Simulation summary

[r2SCAN] symmetric [1-210] tilt GB on the (10-15) plane in hcp Ti (remark: not checked against measurements): bulk W_sep on the GB planes = 4.28 J/m^2